Simulation summary

Compound; Symmetry; Case; Theory; Remark; Result
zinc-blende InAs; F-43m; Mn on In's site, charge -1, 5 unpaired electrons, no free-carrier scattering, 1e20 defects/cm³; r2SCAN + T-matrix and Boltzmann transport; "this method missed its lab check on dopants that give free carriers; the defect's scattering is probably a little low; leaves out scattering by the defect's spin or reorientation; the change in the bonds probably reaches beyond the atoms calculated; the host's gap nearly or wholly closes in this functional"; "lattice thermal conductivity at 300 K with a boundary scattering length of 20 nm 2.98 W/mK; lattice thermal conductivity at 300 K with a boundary scattering length of 100 nm 6.21 W/mK; lattice thermal conductivity at 300 K with a boundary scattering length of 1000 nm 12.1 W/mK"
S₃SeZn₄; P4̄3m; As at an interstitial site (Asᵢ), alloy with ordered site occupancies; DFT-HSE06; "a lower state may be missing; the guest may have taken a host atom's site; the host's gap may be too narrow; this method missed its lab check"; "(1+/3+) transition level above the valence band 0.62 eV; (1+/3+) transition level below the conduction band 2.41 eV"
diffusion of Si along the Σ9 (114)[11̄0] symmetric tilt grain boundary of fcc Rh; -; -; RPBE; the same calculation in r2SCAN missed its lab check; "energy difference between substitutional Si and the most stable state of Si there 0.00 eV; energy of the Si_Rh–v_Rh pair above the most favourable Si configuration there 0.88 eV; excess energy of interstitial or interstitialcy Si over the most favorable Si state there 1.38 eV"
cubic scandium oxide; -; Zr atom occupying a Sc lattice site (Zr_Sc), Sc site with O coordination number 6 and average bond distance 2.12 Å, supercell moment 1 μB for charge 0, 0 μB for charge -1; HISS + one-dimensional multiphonon theory with HSE06 coupling; "one charge is never the lowest (negative U); such values missed their lab check badly, and real capture can be far faster"; direct multiphonon-emission cross section for conduction-band electron capture at 300 K, q = 0 1e-15 cm²